Computed values

monoclinic MgCu2SiS2Te2 (C2, #5) / GGA-PBEsol (remark: doubtful) / average electronic part of the relative permittivity 9.108 / static refractive index n(0) averaged over directions 3.018
RbMgTlF4 (I4mm), +2.4% biaxial strain in the (001) plane, other dimensions held / r²SCAN+D4 / strain energy per atom 6.834 meV atom⁻¹ / average in-plane stress (σ_xx + σ_yy)/2 (tensile > 0) 2.631 GPa